First-principles data

MgH4C4O6 (I222, No. 23)
functional: r2SCAN
mean Mg Bader volume: 4.7 Å3
mean H Bader volume: 3.6 Å3
mean C Bader volume: 5.2 Å3
mean O Bader volume: 15.3 Å3

LaZn2 (P63/mmc)
functional: r2SCAN
mean net atomic charge of La from Bader analysis: 1.13 e
mean net atomic charge of Zn from Bader analysis: -0.56 e

SrRuIrP2 (I-4m2, No. 119)
functional: r2SCAN
unscreened Drude ħω_p: 3.60 eV
lowest bare plasma energy over all polarisations: 2.26 eV
lowest volume plasmon energy E_p: 0.92 eV
extent of the optically clear region above the plasmon energy: 0.00 eV
total solar absorptance of an opaque surface: 56 %
light transmittance τ_v of a 10 nm layer: 34 %

Tm3Co2Ge4 (C2/m, No. 12)
functional: r2SCAN
mean net atomic charge of Tm from Bader analysis: 1.55 e
mean net atomic charge of Co from Bader analysis: -0.40 e
mean net atomic charge of Ge from Bader analysis: -0.97 e

Sr4Pt3Zn (Pmm2, No. 25)
functional: r2SCAN
density of states at the Fermi level with spin-orbit coupling: 0.41 per eV per atom

Rb2Sn2(NH3) (P21/c)
functional: r2SCAN+rVV10
computed E_gap: 1.5 eV

NbZn3Ga3 (R-3m, No. 166)
functional: r2SCAN
Im ε_inter at ħω = 0.5 eV: 34
Im ε_inter at ħω = 0.75 eV: 32
Im ε_inter at ħω = 1 eV: 18
Im ε_inter at ħω = 1.25 eV: 10
Im ε_inter at ħω = 1.5 eV: 8.2
Im ε_inter at ħω = 2 eV: 11

NiCoSe4 (P21/c, No. 14)
functional: r2SCAN
electronic density of states at the Fermi level N(E_F): 0.23 per eV per atom